formula, space group, system, method, remark, result
monoclinic hafnium dioxide, -, substitutional Mg impurity at the Hf site adjacent to a substitutional Si impurity at the Hf site, PBE0, the host may rearrange around Mg_Hf–Si_Hf(0), binding energy (positive if they attract) (Mg_Hf(0) + Si_Hf(0) → Mg_Hf–Si_Hf(0)) 1.21 eV
monoclinic ZrO2, P21/c, Ca on Zr's site next to Hf on Zr's site, HSE, the host may rearrange around Ca_Zr–Hf_Zr(0); the host may rearrange around Ca_Zr(0), binding energy (positive if they attract) (Fermi level at the host's own trapped hole's level) 0.00 eV; binding energy (positive if they attract) (between neutral defects) 0.00 eV
alpha-quartz silicon dioxide, -, substitutional Mg impurity at the Si site adjacent to a substitutional N impurity at the O site, HSE, Mg_Si–N_O can rearrange into a lower defect; the host may rearrange around Mg_Si(+1); a lower state of Mg_Si(+1) may be missing, binding energy (positive if they attract) (Fermi level at the valence band's top) 4.66 eV
4H-silicon carbide, No. 186, substitutional Mg impurity at the Si site adjacent to the H interstitial, r²SCAN, -, binding energy (positive if they attract) (Mg_Si(0) + H_i(+1) → Mg_Si–H_i(+1)) 1.47 eV; binding energy (positive if they attract) (Mg_Si(-1) + H_i(+1) → Mg_Si–H_i(0)) 1.90 eV; binding energy (positive if they attract) (Mg_Si(-2) + H_i(+1) → Mg_Si–H_i(-1)) 2.37 eV
beta-gallia, -, substitutional Al impurity at the Ga site adjacent to a substitutional Si impurity at the Ga site, HSE, -, binding energy (positive if they attract) (Al_Ga(0) + Si_Ga(+1) → Al_Ga–Si_Ga(+1)) 0.00 eV